First-principles data

| compound | theory | remark | result |
|---|---|---|---|
| L12 CuAu3(100)/c-BN(100) junction | r2SCAN+rVV10 | this method failed a lab check: work of separation | ideal work of separation 1.97 J/m² |
| β-W(110)/eulytite-type Bi4Ge3O12(110) junction | r2SCAN+rVV10 | this method failed a lab check: work of separation | ideal work of separation 3.06 J/m² |
| Ir(111) on YF3(111) (β-YF3 structure) | r2SCAN+rVV10 | this method failed a lab check: a work of adhesion's change between two substrates | ideal work of separation 0.62 J/m²; adhesion work (no more than twice the surface energy of the metal) 0.62 J/m²; contact angle 142 degrees |
| cubic VH2(111)/cubic SrO(100) junction | r2SCAN+rVV10 | this method failed a lab check: work of separation | ideal work of separation 0.66 J/m² |
| rhombohedral Bi2GeTe4(0001)/cubic BaS(100) junction | r2SCAN+rVV10 | - | ideal work of separation 0.31 J/m²; shortest interatomic distance across the interface 3.57 Å; interfacial dipole shift 0.55 eV |
| bilayer NiI2 | r2SCAN+rVV10 | - | W_sep 0.227 J/m²; tangential interface stiffness (K_t) 9.9 GPa/nm; vertical distance between the layers' facing surface atoms 3.587 Å |
| Sb(0001) on MoO2(−101) (tugarinovite structure) | r2SCAN+rVV10 | - | ideal work of separation 0.35 J/m²; adhesion work (no more than twice the surface energy of the metal) 0.35 J/m²; contact angle 81 degrees; interface distance d_int 2.57 Å |
| rhombohedral KLuS2(0001)/cubic InSb(110) junction | r2SCAN+rVV10 | - | ideal work of separation 0.24 J/m²; shortest interatomic distance across the interface 3.49 Å; interfacial dipole shift -2.41 eV |
| Pm-3m TbMg(100) on P4/mmm Ba2Nb5O9(001) | r2SCAN+rVV10 | - | ideal work of separation 2.38 J/m²; shortest interatomic distance across the interface 2.28 Å; work function of TbMg minus that of Ba2Nb5O9 -0.20 eV |
| α-Ti2Se(100)/ferroelectric orthorhombic HfO2(100) junction | r2SCAN+rVV10 | this method failed a lab check: work of separation | ideal work of separation 2.17 J/m² |
| cubic C(100)/tetragonal TlAlF4(001) junction | r2SCAN+rVV10 | - | ideal work of separation 0.29 J/m²; shortest interatomic distance across the interface 3.12 Å; interfacial dipole shift 0.55 eV |
| cubic BP(110)/rhombohedral Bi2Te3(0001) junction | r2SCAN+rVV10 | - | ideal work of separation 0.25 J/m²; shortest interatomic distance across the interface 3.25 Å; interfacial dipole shift 0.19 eV |
| orthorhombic Ni2Ge(101)/rhombohedral SrSn2As2(0001) junction | r2SCAN+rVV10 | - | ideal work of separation 1.25 J/m²; shortest interatomic distance across the interface 2.48 Å; work function of Ni2Ge minus that of SrSn2As2 1.17 eV |
| hexagonal SrAg5(11-21)/orthorhombic Si2N2O(110) junction | r2SCAN+rVV10 | this method failed a lab check: work of separation | ideal work of separation 1.74 J/m² |
| Cmc21 Cs2Se3(010) on P4mm PbTiO3(100) | r2SCAN+rVV10 | - | ideal work of separation 0.68 J/m²; shortest interatomic distance across the interface 2.79 Å; interfacial dipole shift -1.95 eV |
| α-B6O(01-12)/TiO2(112) [I41/amd] junction | r2SCAN+rVV10 | - | ideal work of separation 2.37 J/m²; shortest interatomic distance across the interface 1.41 Å; interfacial dipole shift 0.76 eV |
| trigonal La2O3(01-11)/trigonal Ge2Sb2Te5(0001) junction | r2SCAN+rVV10 | - | ideal work of separation 0.37 J/m²; shortest interatomic distance across the interface 3.09 Å; interfacial dipole shift -0.27 eV |
| Pm-3m ZrIr3(100) on C2/m Al2O3(100) | r2SCAN+rVV10 | this method failed a lab check: work of separation | ideal work of separation 1.54 J/m² |
| tetragonal ZrAl3(001)/cubic FeNi3(100) junction | r2SCAN+rVV10 | - | ideal work of separation 4.71 J/m²; shortest interatomic distance across the interface 2.33 Å; work function of ZrAl3 minus that of FeNi3 -0.62 eV |
| hexagonal SrAg5(10-10)/orthorhombic PdSe2(001) junction | r2SCAN+rVV10 | this method failed a lab check: work of separation | ideal work of separation 1.47 J/m² |
| B2 TbMg(100)/rhombohedral MoB2(10-14) junction | r2SCAN+rVV10 | - | ideal work of separation 3.16 J/m²; shortest interatomic distance across the interface 2.39 Å; work function of TbMg minus that of MoB2 -1.93 eV |
| Re(0001)/Fe2P-type Pd2Si(0001) interface | r2SCAN+rVV10 | - | ideal work of separation 3.46 J/m²; adhesion work (no more than twice the surface energy of the metal) 3.46 J/m²; contact angle 86 degrees; interface distance d_int 1.99 Å |
| cubic NiAl(110)/CsCl-type SmRh(110) junction | r2SCAN+rVV10 | - | ideal work of separation 2.81 J/m²; shortest interatomic distance across the interface 2.62 Å; work function of NiAl minus that of SmRh 1.50 eV |
| β-Mo2N(001)/pyrite-type PdSb2(100) junction | r2SCAN+rVV10 | - | ideal work of separation 1.76 J/m²; shortest interatomic distance across the interface 2.68 Å; work function of Mo2N minus that of PdSb2 -0.83 eV |